| Formula | Space group | Method | Theoretical Eg,dir − Eg (G0W0, no excitonic effects) [eV] |
|---|---|---|---|
| FeSi-type RuGe | - | G0W0@r²SCAN | 0.12 |
| LiSnSe2 | #8 | G0W0@r²SCAN | 0.14 |